First-principles data

| formula | space group | method | result | lab value |
|---|---|---|---|---|
| PbCeN | P4/nmm, #129 | r²SCAN | density ρ 8.84 g/cm3; energy above the lowest-energy combination of other phases -35 meV per atom; crystal binding energy relative to isolated atoms 5.03 eV atom⁻¹; DOS at EF 0.32 per eV per atom | - |
| SnBrF | P21/c, #14 | r²SCAN | density ρ 4.65 g/cm3; energy above the lowest-energy combination of other phases -3 meV per atom; crystal binding energy relative to isolated atoms 3.46 eV atom⁻¹ | - |
| MoO3-II | P21/m, #11 | rev-vdW-DF2 | density ρ 4.64 g/cm3; energy above the lowest-energy combination of other phases 26 meV per atom | MoO3 (molybdite, Pnma): density = 4.72 g/cm³ (calculated from X-ray cell) |
| K3TaSeS3 | R3m, #160 | r2SCAN+rVV10 | density ρ 3.41 g/cm3; energy above the lowest-energy combination of other phases 14 meV per atom; crystal binding energy relative to isolated atoms 4.30 eV atom⁻¹ | - |
| NaBa2Ag(BO3)2 | P21/c, #14 | r²SCAN | density ρ 4.77 g/cm3; energy above the lowest-energy combination of other phases 52 meV per atom; crystal binding energy relative to isolated atoms 5.58 eV atom⁻¹ | - |
| Ba5ZrNb3O13 | I4mm, #107 | r²SCAN | density ρ 6.46 g/cm3; energy above the lowest-energy combination of other phases 6 meV per atom; crystal binding energy relative to isolated atoms 6.47 eV atom⁻¹; DOS at EF 0.22 per eV per atom | - |
| Ba2YSb3Te8 | P21/m | r2SCAN+rVV10 | density ρ 5.85 g/cm3; energy above the lowest-energy combination of other phases 19 meV per atom; crystal binding energy relative to isolated atoms 3.61 eV atom⁻¹ | - |
| SrAuIn6 | P4/mmm, #123 | r²SCAN | density ρ 7.50 g/cm3; energy above the lowest-energy combination of other phases 10 meV per atom; crystal binding energy relative to isolated atoms 2.81 eV atom⁻¹; DOS at EF 0.32 per eV per atom | - |
| VW4Mo4 | Fmmm, #69 | r²SCAN | density ρ 13.94 g/cm3; energy above the lowest-energy combination of other phases 7 meV per atom; crystal binding energy relative to isolated atoms 6.61 eV atom⁻¹; DOS at EF 0.39 per eV per atom | - |
| HoCu3CrTi3O12 | P2/c, #13 | r2SCAN+U | density ρ 6.15 g/cm3; energy above the lowest-energy combination of other phases 7 meV per atom | - |
| HfTi2Nb4Mo | R3m, #160 | r²SCAN | density ρ 8.63 g/cm3; energy above the lowest-energy combination of other phases 40 meV per atom; crystal binding energy relative to isolated atoms 5.88 eV atom⁻¹; DOS at EF 1.28 per eV per atom | - |
| MgZrRhGa | F-43m, #216 | r²SCAN | density ρ 7.30 g/cm3; energy above the lowest-energy combination of other phases 105 meV per atom; crystal binding energy relative to isolated atoms 4.51 eV atom⁻¹ | - |
| rhombohedral Sb2Se3 | - | r2SCAN+rVV10 | density ρ 5.87 g/cm3; energy above the lowest-energy combination of other phases 17 meV per atom; crystal binding energy relative to isolated atoms 3.01 eV atom⁻¹ | Sb2Se3 (Pnma): cohesive energy = 2.82 eV per atom (heats of formation); Sb2Se3 (orthorhombic, Pnma): density = 5.84 g/cm³ |
| Hf6NbN7 | R3m, #160 | r²SCAN | density ρ 13.02 g/cm3; energy above the lowest-energy combination of other phases 18 meV per atom; crystal binding energy relative to isolated atoms 7.40 eV atom⁻¹; DOS at EF 0.08 per eV per atom | - |
| Mg2HfIr2Au | P4/mmm, #123 | GGA-PBEsol | density ρ 13.66 g/cm3; energy above the lowest-energy combination of other phases 47 meV per atom; DOS at EF 0.27 per eV per atom | - |
| LiMgCoB6 | Pmma, #51 | GGA-PBEsol | density ρ 3.47 g/cm3; energy above the lowest-energy combination of other phases 77 meV per atom; DOS at EF 0.31 per eV per atom | - |
| NdCu2BS4 | P3121, #152 | r²SCAN | density ρ 4.89 g/cm3; energy above the lowest-energy combination of other phases -3 meV per atom | - |
| Ba8CdSnSb6O24 | I-4m2 | r2SCAN+rVV10 | density ρ 6.90 g/cm3; energy above the lowest-energy combination of other phases 3 meV per atom; crystal binding energy relative to isolated atoms 5.02 eV atom⁻¹ | - |
| KCuFe2O4 | P-6m2, #187 | r2SCAN+U | density ρ 4.82 g/cm3; energy above the lowest-energy combination of other phases 77 meV per atom | - |
| Cs2SiICl3 | Pnma | r2SCAN+rVV10 | density ρ 3.35 g/cm3; energy above the lowest-energy combination of other phases 152 meV per atom; crystal binding energy relative to isolated atoms 3.26 eV atom⁻¹ | - |
| Li2TaSbO6 | R-3, #148 | r²SCAN | density ρ 6.55 g/cm3; crystal binding energy relative to isolated atoms 5.45 eV atom⁻¹ | - |
| AlVWO6 | P42nm, #102 | r2SCAN+U | density ρ 6.52 g/cm3; energy above the lowest-energy combination of other phases 4 meV per atom | - |
| BaYAlTiO6 | Cm, #8 | r²SCAN | density ρ 5.67 g/cm3; energy above the lowest-energy combination of other phases 66 meV per atom; crystal binding energy relative to isolated atoms 6.60 eV atom⁻¹ | - |
| Y3AlSi5 | I41md | GGA-PBEsol | density ρ 4.20 g/cm3; energy above the lowest-energy combination of other phases 69 meV per atom; DOS at EF 0.43 per eV per atom | - |